Relaxed structures from a DFT study of the C vacancy at the Lomer edge dislocation in C (Fd-3m)

They can include metastable forms and reference structures, such as a clean host or a free molecule. Learned potentials proposed many of the starting structures, and made any amorphous part.

The defect in the dipole's cell (C559, charge +2), relaxed in r2SCAN:
559
Lattice="12.608 -12.6352 -1.2587 12.6073 12.6352 1.2585 0 0 10.0687" pbc="T T T"
C 12.619 -11.261 0.003
C 13.99 -10.37 0.001
C 11.485 -10.318 0.003
C 12.911 -7.659 0
C 15.447 -7.685 0
C 7.975 -7.567 -0.001
C 10.436 -7.626 0
C 11.687 -6.753 -0.001
C 14.192 -6.765 -0.001
C 16.752 -6.784 -0.001
C 6.722 -6.733 -0.001
C 9.223 -6.738 -0.001
C 5.482 -4.229 -0.001
C 7.962 -4.229 -0.001
C 10.396 -4.13 -0.001
C 12.863 -4.066 -0.001
C 15.412 -4.031 -0.003
C 18.03 -3.983 -0.011
C 20.629 -3.983 -0.011
C 6.722 -3.431 -0.001
C 4.311 -3.302 -0.001
C 9.132 -3.302 -0.001
C 11.554 -3.186 -0.001
C 14.058 -3.143 0
C 16.647 -3.085 0.001
C 22.012 -3.085 0.001
C 5.923 -0.847 -0.001
C 7.52 -0.847 -0.001
C 0.995 -0.466 0
C 3.501 -0.543 -0.001
C 9.942 -0.543 -0.001
C 12.449 -0.466 0
C 14.972 -0.411 0.003
C 23.686 -0.411 0.002
C 17.598 -0.318 -0.007
C 21.062 -0.316 -0.007
C 19.329 -3.13 0.052
C 19.329 -2.086 1.193
C 17.762 -1.197 1.242
C 20.898 -1.196 1.242
C 12.474 -12.154 1.258
C 14.07 -9.478 1.259
C 11.566 -9.433 1.26
C 12.872 -8.555 1.259
C 15.415 -8.597 1.258
C 10.401 -8.497 1.258
C 6.722 -5.899 1.258
C 9.222 -5.891 1.258
C 11.686 -5.871 1.258
C 14.19 -5.858 1.257
C 16.75 -5.856 1.258
C 19.329 -5.856 1.259
C 5.469 -5.065 1.258
C 7.974 -5.065 1.258
C 10.434 -4.999 1.258
C 12.907 -4.962 1.258
C 15.445 -4.943 1.257
C 18.032 -4.923 1.266
C 6.722 -2.623 1.258
C 4.378 -2.436 1.258
C 9.066 -2.436 1.258
C 11.463 -2.294 1.258
C 13.972 -2.249 1.258
C 16.578 -2.185 1.254
C 22.081 -2.185 1.254
C 5.637 -1.673 1.258
C 7.807 -1.673 1.258
C 3.318 -1.43 1.258
C 10.126 -1.43 1.258
C 12.596 -1.354 1.258
C 15.127 -1.302 1.258
C 23.532 -1.302 1.258
C 5.17 1.191 1.258
C 8.273 1.19 1.258
C 2.54 1.316 1.259
C 10.903 1.316 1.259
C 13.433 1.374 1.261
C 15.902 1.453 1.263
C 22.757 1.453 1.263
C 18.239 1.672 1.254
C 20.419 1.672 1.254
C 6.721 2.074 1.258
C 3.979 2.188 1.258
C 9.464 2.188 1.258
C 12.061 2.265 1.26
C 14.566 2.318 1.261
C 16.979 2.443 1.256
C 21.679 2.443 1.256
C 19.329 2.621 1.253
C 5.427 4.902 1.258
C 8.017 4.902 1.258
C 10.604 4.95 1.258
C 13.14 4.977 1.259
C 15.614 5.009 1.258
C 18.076 5.068 1.258
C 6.721 5.838 1.258
C 9.299 5.851 1.258
C 11.859 5.87 1.258
C 14.364 5.882 1.258
C 16.828 5.897 1.258
C 15.654 8.506 1.258
C 10.639 8.605 1.256
C 13.188 8.569 1.257
C 14.497 9.449 1.258
C 11.993 9.493 1.258
C 12.612 -11.267 2.516
C 13.985 -10.374 2.516
C 11.475 -10.329 2.516
C 12.911 -7.659 2.516
C 15.447 -7.685 2.516
C 7.975 -7.568 2.516
C 10.436 -7.627 2.516
C 11.687 -6.754 2.516
C 14.192 -6.765 2.516
C 16.752 -6.783 2.517
C 6.722 -6.734 2.516
C 9.222 -6.739 2.516
C 5.481 -4.229 2.516
C 7.962 -4.229 2.516
C 10.397 -4.129 2.516
C 12.864 -4.066 2.516
C 15.411 -4.03 2.515
C 18.017 -3.975 2.513
C 20.642 -3.975 2.513
C 6.722 -3.431 2.516
C 4.31 -3.302 2.516
C 9.133 -3.302 2.516
C 11.555 -3.187 2.516
C 14.061 -3.144 2.516
C 16.647 -3.088 2.515
C 22.012 -3.088 2.515
C 19.329 -3.016 2.511
C 5.923 -0.846 2.516
C 7.52 -0.847 2.516
C 0.987 -0.467 2.517
C 3.498 -0.543 2.516
C 9.945 -0.543 2.516
C 12.457 -0.468 2.517
C 14.991 -0.419 2.516
C 23.667 -0.419 2.516
C 17.608 -0.314 2.51
C 21.051 -0.314 2.51
C 5.001 0.313 2.516
C 8.442 0.313 2.516
C 2.397 0.43 2.517
C 11.046 0.43 2.517
C 13.578 0.482 2.517
C 16.091 0.552 2.514
C 22.567 0.552 2.514
C 18.529 0.845 2.512
C 20.13 0.845 2.512
C 6.721 2.998 2.517
C 4.043 3.091 2.517
C 9.4 3.091 2.517
C 11.981 3.157 2.517
C 14.486 3.202 2.519
C 16.915 3.307 2.516
C 21.743 3.307 2.516
C 19.329 3.431 2.515
C 5.41 3.97 2.517
C 8.033 3.97 2.517
C 10.636 4.038 2.517
C 13.179 4.081 2.517
C 15.65 4.138 2.516
C 18.088 4.231 2.515
C 20.57 4.231 2.515
C 16.829 6.744 2.516
C 9.301 6.779 2.516
C 11.861 6.778 2.516
C 14.365 6.764 2.516
C 15.617 7.636 2.516
C 8.02 7.713 2.524
C 10.606 7.693 2.516
C 13.144 7.673 2.516
C 14.588 10.341 2.516
C 12.079 10.387 2.516
C 13.454 11.281 2.517
C 12.473 -12.154 3.774
C 14.069 -9.478 3.773
C 11.565 -9.433 3.772
C 12.872 -8.555 3.773
C 15.415 -8.597 3.774
C 10.401 -8.497 3.774
C 6.722 -5.899 3.774
C 9.222 -5.891 3.774
C 11.686 -5.871 3.774
C 14.19 -5.857 3.774
C 16.752 -5.852 3.774
C 19.329 -5.85 3.774
C 5.469 -5.065 3.775
C 7.974 -5.065 3.774
C 10.434 -4.999 3.774
C 12.907 -4.962 3.774
C 15.445 -4.943 3.774
C 18.034 -4.909 3.774
C 6.722 -2.623 3.775
C 4.377 -2.436 3.775
C 9.066 -2.436 3.775
C 11.464 -2.294 3.775
C 13.975 -2.249 3.774
C 16.582 -2.183 3.774
C 22.077 -2.183 3.774
C 19.33 -2.069 3.774
C 5.636 -1.673 3.775
C 7.807 -1.673 3.775
C 3.316 -1.431 3.775
C 10.127 -1.431 3.775
C 12.6 -1.355 3.774
C 15.135 -1.305 3.774
C 23.524 -1.305 3.774
C 17.774 -1.191 3.774
C 20.885 -1.191 3.774
C 5.169 1.191 3.775
C 8.274 1.19 3.775
C 2.537 1.315 3.775
C 10.906 1.315 3.775
C 13.439 1.368 3.775
C 15.916 1.439 3.775
C 22.743 1.439 3.774
C 18.241 1.673 3.774
C 20.417 1.673 3.774
C 6.721 2.074 3.775
C 3.977 2.187 3.775
C 9.466 2.187 3.775
C 12.066 2.261 3.775
C 14.576 2.306 3.775
C 16.981 2.439 3.774
C 21.677 2.44 3.774
C 19.329 2.621 3.774
C 5.426 4.904 3.775
C 8.017 4.904 3.775
C 10.604 4.95 3.775
C 13.14 4.977 3.774
C 15.615 5.008 3.774
C 18.076 5.067 3.774
C 6.722 5.841 3.777
C 9.299 5.852 3.776
C 11.859 5.87 3.775
C 14.364 5.882 3.774
C 16.829 5.897 3.775
C 15.654 8.506 3.775
C 10.64 8.605 3.774
C 13.187 8.569 3.775
C 14.495 9.448 3.775
C 11.99 9.491 3.775
C 12.618 -11.261 5.029
C 13.99 -10.37 5.031
C 11.485 -10.318 5.029
C 12.911 -7.658 5.032
C 15.447 -7.685 5.032
C 7.975 -7.567 5.033
C 10.437 -7.626 5.032
C 11.687 -6.753 5.033
C 14.192 -6.765 5.032
C 16.752 -6.783 5.031
C 6.722 -6.733 5.033
C 9.223 -6.738 5.033
C 5.481 -4.229 5.033
C 7.962 -4.229 5.033
C 10.397 -4.129 5.033
C 12.864 -4.066 5.033
C 15.411 -4.03 5.033
C 18.017 -3.975 5.036
C 20.642 -3.975 5.036
C 6.722 -3.431 5.033
C 4.31 -3.302 5.033
C 9.133 -3.302 5.033
C 11.555 -3.187 5.033
C 14.061 -3.144 5.033
C 16.646 -3.088 5.033
C 22.012 -3.088 5.033
C 19.329 -3.016 5.038
C 5.923 -0.847 5.033
C 7.52 -0.847 5.033
C 0.986 -0.467 5.033
C 3.498 -0.543 5.033
C 9.945 -0.543 5.033
C 12.457 -0.467 5.033
C 14.991 -0.419 5.033
C 23.667 -0.419 5.033
C 17.608 -0.314 5.039
C 21.051 -0.314 5.039
C 5.001 0.313 5.033
C 8.442 0.313 5.033
C 2.397 0.43 5.033
C 11.046 0.43 5.032
C 13.577 0.482 5.032
C 16.091 0.553 5.034
C 22.567 0.552 5.034
C 18.528 0.845 5.037
C 20.13 0.845 5.037
C 6.721 2.998 5.033
C 4.043 3.091 5.033
C 9.4 3.091 5.033
C 11.981 3.157 5.032
C 14.485 3.203 5.03
C 16.915 3.307 5.033
C 21.743 3.307 5.033
C 19.329 3.431 5.034
C 5.41 3.97 5.033
C 8.033 3.97 5.033
C 10.636 4.038 5.032
C 13.179 4.081 5.032
C 15.65 4.138 5.033
C 18.088 4.231 5.034
C 20.57 4.231 5.033
C 16.829 6.744 5.033
C 9.299 6.783 5.033
C 11.861 6.778 5.033
C 14.365 6.765 5.033
C 15.617 7.636 5.033
C 8.017 7.726 5.033
C 10.606 7.693 5.033
C 13.144 7.673 5.033
C 14.586 10.341 5.033
C 12.076 10.386 5.033
C 13.451 11.28 5.033
C 12.499 -12.137 6.288
C 14.07 -9.477 6.29
C 11.569 -9.429 6.289
C 12.874 -8.551 6.29
C 15.416 -8.596 6.291
C 10.402 -8.494 6.291
C 6.722 -5.898 6.292
C 9.222 -5.891 6.291
C 11.686 -5.871 6.291
C 14.19 -5.858 6.292
C 16.75 -5.856 6.291
C 19.329 -5.856 6.29
C 5.469 -5.064 6.292
C 7.975 -5.064 6.292
C 10.434 -4.999 6.291
C 12.907 -4.962 6.291
C 15.445 -4.943 6.291
C 18.032 -4.923 6.283
C 6.722 -2.623 6.292
C 4.378 -2.436 6.292
C 9.066 -2.436 6.291
C 11.463 -2.294 6.291
C 13.971 -2.249 6.292
C 16.578 -2.185 6.295
C 22.081 -2.185 6.295
C 5.637 -1.673 6.291
C 7.807 -1.673 6.291
C 3.318 -1.431 6.291
C 10.126 -1.43 6.291
C 12.596 -1.354 6.29
C 15.127 -1.302 6.291
C 23.531 -1.302 6.291
C 17.761 -1.196 6.307
C 20.897 -1.197 6.307
C 5.17 1.191 6.291
C 8.273 1.191 6.291
C 2.54 1.316 6.29
C 10.903 1.316 6.29
C 13.432 1.375 6.288
C 15.901 1.453 6.286
C 22.756 1.453 6.286
C 18.239 1.672 6.295
C 20.419 1.672 6.295
C 6.721 2.074 6.291
C 3.979 2.188 6.291
C 9.464 2.188 6.291
C 12.061 2.265 6.29
C 14.566 2.318 6.287
C 16.979 2.443 6.293
C 21.679 2.443 6.293
C 19.329 2.621 6.296
C 5.426 4.903 6.291
C 8.017 4.903 6.291
C 10.604 4.95 6.291
C 13.139 4.977 6.29
C 15.614 5.009 6.291
C 18.076 5.068 6.291
C 6.722 5.842 6.29
C 9.299 5.852 6.29
C 11.859 5.87 6.291
C 14.364 5.882 6.291
C 16.828 5.897 6.291
C 15.654 8.506 6.291
C 10.64 8.605 6.292
C 13.187 8.569 6.292
C 14.495 9.448 6.291
C 11.99 9.491 6.291
C 19.33 -2.086 6.356
C 16.752 -6.784 7.55
C 11.554 -3.186 7.55
C 14.058 -3.143 7.549
C 16.647 -3.085 7.547
C 19.33 -3.13 7.497
C 22.012 -3.085 7.548
C 0.995 -0.466 7.549
C 3.501 -0.543 7.55
C 9.942 -0.543 7.55
C 12.448 -0.466 7.549
C 14.972 -0.411 7.546
C 23.686 -0.411 7.546
C 5.003 0.314 7.55
C 8.44 0.314 7.55
C 2.404 0.434 7.549
C 11.039 0.434 7.549
C 13.552 0.498 7.547
C 16.018 0.603 7.546
C 22.641 0.603 7.546
C 6.721 2.998 7.55
C 4.043 3.091 7.55
C 9.4 3.091 7.55
C 11.981 3.158 7.549
C 14.482 3.207 7.548
C 16.913 3.311 7.55
C 21.745 3.31 7.55
C 5.41 3.97 7.55
C 8.033 3.97 7.55
C 10.635 4.039 7.55
C 13.177 4.084 7.549
C 15.648 4.141 7.55
C 16.828 6.744 7.55
C 9.301 6.779 7.55
C 14.365 6.765 7.55
C 15.617 7.636 7.55
C 8.02 7.713 7.542
C 14.588 10.341 7.55
C 13.454 11.281 7.549
C 12.619 -11.26 7.55
C 13.993 -10.367 7.55
C 11.494 -10.308 7.55
C 12.912 -7.658 7.55
C 15.447 -7.685 7.55
C 7.975 -7.566 7.55
C 10.437 -7.626 7.55
C 11.688 -6.752 7.55
C 14.192 -6.765 7.55
C 6.722 -6.733 7.55
C 9.223 -6.737 7.55
C 5.481 -4.229 7.55
C 7.962 -4.229 7.55
C 10.396 -4.13 7.55
C 12.863 -4.066 7.55
C 15.412 -4.031 7.552
C 18.03 -3.983 7.559
C 20.629 -3.983 7.559
C 6.722 -3.431 7.55
C 4.311 -3.302 7.55
C 9.132 -3.302 7.55
C 5.923 -0.847 7.55
C 7.52 -0.847 7.55
C 17.596 -0.316 7.556
C 21.06 -0.318 7.556
C 18.52 0.847 7.56
C 20.138 0.846 7.56
C 19.329 3.434 7.551
C 18.088 4.234 7.55
C 20.57 4.234 7.55
C 11.861 6.778 7.55
C 10.606 7.693 7.55
C 13.144 7.673 7.55
C 12.079 10.386 7.55
C 12.499 -12.137 8.812
C 14.07 -9.477 8.81
C 11.569 -9.429 8.811
C 12.874 -8.551 8.81
C 15.416 -8.596 8.809
C 10.402 -8.494 8.809
C 6.722 -5.898 8.809
C 9.222 -5.891 8.809
C 11.686 -5.871 8.809
C 14.19 -5.858 8.809
C 16.752 -5.857 8.809
C 19.33 -5.861 8.809
C 5.469 -5.064 8.809
C 7.975 -5.064 8.809
C 10.434 -4.999 8.809
C 12.907 -4.962 8.809
C 15.446 -4.944 8.809
C 18.034 -4.926 8.809
C 6.722 -2.624 8.809
C 4.379 -2.437 8.809
C 9.064 -2.437 8.809
C 11.457 -2.295 8.809
C 13.957 -2.251 8.809
C 16.581 -2.197 8.809
C 22.079 -2.196 8.809
C 5.637 -1.673 8.809
C 7.806 -1.673 8.809
C 3.322 -1.429 8.809
C 10.122 -1.429 8.809
C 12.58 -1.347 8.809
C 15.05 -1.258 8.809
C 23.608 -1.259 8.809
C 17.446 -1.041 8.809
C 21.211 -1.042 8.809
C 5.17 1.19 8.809
C 8.273 1.19 8.809
C 2.54 1.315 8.809
C 10.903 1.315 8.809
C 13.432 1.375 8.809
C 15.893 1.459 8.809
C 22.765 1.459 8.809
C 18.238 1.676 8.809
C 20.42 1.676 8.809
C 6.721 2.075 8.809
C 3.98 2.189 8.809
C 9.463 2.189 8.809
C 12.058 2.268 8.809
C 14.557 2.327 8.809
C 16.976 2.448 8.809
C 21.682 2.448 8.809
C 19.329 2.626 8.809
C 5.426 4.902 8.808
C 8.016 4.902 8.808
C 10.604 4.95 8.809
C 13.139 4.977 8.809
C 15.614 5.01 8.809
C 18.075 5.069 8.809
C 6.722 5.838 8.808
C 9.299 5.851 8.808
C 11.859 5.871 8.809
C 14.363 5.883 8.809
C 16.828 5.898 8.809
C 15.654 8.506 8.809
C 10.639 8.604 8.811
C 13.188 8.569 8.809
C 14.497 9.449 8.808
C 11.993 9.493 8.808
C 5.003 0.314 10.068
C 8.44 0.314 10.068
C 2.404 0.434 10.069
C 11.039 0.434 10.069
C 13.552 0.499 10.071
C 16.017 0.604 10.071
C 22.64 0.603 10.071
C 18.52 0.846 10.058
C 20.138 0.846 10.058
C 6.721 2.997 10.068
C 4.043 3.091 10.068
C 9.4 3.091 10.068
C 11.981 3.158 10.069
C 14.482 3.207 10.07
C 16.913 3.311 10.068
C 21.745 3.31 10.068
C 19.329 3.434 10.067
C 5.41 3.97 10.068
C 8.033 3.97 10.068
C 10.635 4.039 10.068
C 13.177 4.084 10.069
C 15.648 4.141 10.068
C 18.088 4.234 10.067
C 20.57 4.234 10.067
C 16.828 6.744 10.068
C 9.299 6.778 10.068
C 11.861 6.777 10.068
C 14.365 6.765 10.068
C 15.617 7.636 10.068
C 8.017 7.71 10.068
C 10.605 7.692 10.068
C 13.144 7.673 10.068
C 14.594 10.341 10.068
C 12.094 10.384 10.068
C 13.47 11.288 10.068
